Relaxed structures from a DFT study of Ga on P's site in GaP (F-43m)

They can include metastable forms, forms that only their symmetry keeps from distorting, and reference structures, such as a clean host or a free molecule. Many lattices were held, and may come from another functional. Learned potentials proposed many of the starting structures, and made any amorphous part.

A supercell with the defect (109 Ga and 107 P atoms, charge -2), relaxed in r2SCAN:
216
Lattice="0 0 16.3558 0 16.3559 0 -16.3559 0 0" pbc="T T T"
Ga -13.615 2.741 0.013
Ga -8.176 2.724 -0.001
Ga -2.724 2.699 0.003
Ga -0.001 5.444 0.002
Ga -10.897 5.458 -0.001
Ga -5.451 5.45 -0.001
Ga -8.184 8.171 -0.001
Ga -2.724 8.185 0.002
Ga -10.904 10.904 -0.002
Ga -5.467 10.888 0.013
Ga -0.001 10.929 -0.001
Ga -13.655 13.631 0
Ga -8.17 13.631 0.002
Ga -2.706 13.643 0.019
Ga -0.014 16.336 0.02
Ga -10.911 16.354 0.002
Ga -5.424 16.353 0.003
P -14.967 1.39 1.343
P -4.116 12.24 1.343
P -9.541 1.362 1.363
P -4.111 1.386 1.386
P -12.247 4.108 1.365
P -6.833 4.107 1.362
P -1.362 4.08 1.364
P -14.994 6.815 1.363
P -9.541 6.815 1.363
P -4.088 6.815 1.363
P -12.249 9.523 1.361
P -6.834 9.521 1.365
P -1.363 9.55 1.362
P -14.97 12.244 1.381
P -9.541 12.268 1.363
P -12.276 14.993 1.362
P -6.806 14.992 1.364
Ga -1.367 14.996 1.359
Ga -13.655 0 2.725
Ga -10.904 2.725 2.728
Ga -5.465 2.739 2.712
Ga 0 2.701 2.726
Ga -2.724 5.444 2.725
Ga -13.631 5.452 2.728
Ga -8.184 5.458 2.726
Ga -10.899 8.173 2.725
Ga -5.451 8.178 2.728
Ga -0.002 8.186 2.724
Ga -13.618 10.892 2.711
Ga -8.178 10.905 2.728
Ga -2.726 10.929 2.725
Ga -10.912 13.632 2.724
Ga -5.427 13.63 2.726
Ga -0.022 13.651 2.705
Ga -2.706 16.336 2.713
Ga -8.17 16.354 2.725
P -12.268 1.361 4.087
P -6.816 1.366 4.093
P -1.382 1.39 4.115
P -14.995 4.089 4.087
P -9.541 4.091 4.091
P -4.092 4.09 4.093
P -12.266 6.816 4.091
P -6.817 6.814 4.091
P -1.363 6.815 4.088
P -14.991 9.542 4.091
P -9.542 9.54 4.091
P -4.087 9.542 4.087
P -1.345 12.244 4.112
P -12.268 12.265 4.091
P -6.814 12.269 4.087
P -14.97 14.975 4.112
P -9.541 14.993 4.088
P -4.116 15.012 4.116
Ga -0.001 0 5.427
Ga -13.633 2.723 5.449
Ga -13.632 8.18 5.449
Ga -10.906 10.907 5.449
Ga -5.449 10.907 5.449
Ga -2.726 13.631 5.427
Ga -10.904 0.002 5.451
Ga -8.177 2.724 5.45
Ga -2.713 2.741 5.468
Ga -16.354 5.452 5.451
Ga -10.905 5.451 5.451
Ga -5.45 5.451 5.45
Ga -8.177 8.18 5.451
Ga -2.728 8.178 5.452
Ga -0.015 10.892 5.464
Ga -13.618 13.645 5.464
Ga -8.178 13.628 5.451
Ga -5.467 16.343 5.468
P -14.995 1.361 6.814
P -9.541 1.365 6.817
P -4.092 1.366 6.816
P -12.267 4.089 6.814
P -6.815 4.089 6.815
P -1.361 4.109 6.835
P -14.99 6.816 6.816
P -9.541 6.815 6.815
P -4.091 6.815 6.817
P -12.267 9.541 6.814
P -6.815 9.541 6.814
P -1.365 9.523 6.833
P -14.991 12.265 6.814
P -9.542 12.265 6.816
P -4.087 12.269 6.814
P -12.249 14.995 6.833
P -6.835 14.991 6.835
P -1.363 14.993 6.806
Ga -13.63 0.002 8.177
Ga -8.184 0.001 8.185
Ga -16.354 2.726 8.178
Ga -10.905 2.726 8.177
Ga -5.45 2.724 8.178
Ga -13.63 5.451 8.177
Ga -8.177 5.451 8.177
Ga -2.727 5.458 8.185
Ga -10.905 8.179 8.177
Ga -5.452 8.179 8.177
Ga 0 8.172 8.184
Ga -13.632 10.907 8.176
Ga -8.177 10.904 8.176
Ga -2.728 10.904 8.177
Ga -10.898 13.63 8.183
Ga -5.451 13.628 8.178
Ga -0.002 13.632 8.17
Ga -2.724 16.354 8.171
P -12.265 1.365 9.541
P -6.816 1.365 9.542
P -1.363 1.362 9.541
P -14.99 4.091 9.541
P -9.54 4.089 9.541
P -4.091 4.09 9.542
P -12.266 6.815 9.541
P -6.815 6.814 9.541
P -1.362 6.815 9.541
P -14.99 9.54 9.54
P -9.541 9.54 9.541
P -4.092 9.539 9.541
P -12.266 12.265 9.54
P -6.817 12.264 9.541
P -1.363 12.267 9.54
P -14.994 14.993 9.541
P -9.541 14.992 9.541
P -4.088 14.992 9.541
Ga -10.897 0.001 10.898
Ga -5.451 0.001 10.905
Ga -13.631 2.724 10.905
Ga -8.176 2.725 10.906
Ga -2.727 2.725 10.905
Ga -10.905 5.451 10.905
Ga -5.451 5.45 10.906
Ga 0 5.458 10.898
Ga -13.63 8.18 10.905
Ga -8.177 8.179 10.905
Ga -2.727 8.171 10.898
Ga -16.354 10.905 10.904
Ga -10.905 10.904 10.905
Ga -5.45 10.905 10.905
Ga -13.63 13.628 10.904
Ga -8.184 13.63 10.898
Ga -2.724 13.631 10.911
Ga -0.001 16.354 10.911
P -1.364 4.107 12.249
P -1.361 9.521 12.247
P -12.247 14.991 12.247
P -6.833 14.994 12.249
P -14.989 1.366 12.266
P -9.54 1.365 12.266
P -4.085 1.359 12.27
P -12.266 4.089 12.267
P -6.813 4.087 12.269
P -14.99 6.815 12.265
P -9.54 6.814 12.267
P -4.091 6.814 12.266
P -12.267 9.542 12.267
P -6.815 9.54 12.267
P -14.995 12.269 12.267
P -9.54 12.264 12.265
P -4.092 12.263 12.266
P -1.363 14.992 12.275
Ga -8.176 0.001 13.631
Ga -10.904 2.724 13.632
Ga -5.447 2.721 13.634
Ga -0.014 2.739 13.617
Ga -13.631 5.451 13.631
Ga -8.176 5.45 13.631
Ga -2.727 5.45 13.631
Ga -16.354 8.178 13.63
Ga -10.905 8.179 13.63
Ga -5.45 8.178 13.632
Ga -13.633 10.907 13.633
Ga -8.177 10.905 13.632
Ga -2.713 10.888 13.614
Ga -10.904 13.628 13.63
Ga -5.465 13.644 13.617
Ga -13.615 16.343 13.615
Ga 0 13.63 13.654
Ga -2.724 16.354 13.657
P -12.266 1.366 14.99
P -6.812 1.359 14.997
P -1.341 1.386 14.97
P -14.989 4.09 14.989
P -9.54 4.089 14.991
P -4.085 4.086 14.997
P -12.265 6.815 14.99
P -6.815 6.814 14.991
P -1.363 6.815 14.994
P -14.995 9.542 14.995
P -9.541 9.539 14.991
P -4.092 9.539 14.989
P -1.383 12.24 14.966
P -12.268 12.269 14.995
P -6.816 12.263 14.989
P -14.967 15.013 14.966
P -9.541 14.993 14.994
P -4.112 14.971 14.97
Ga -13.63 8.178 16.354
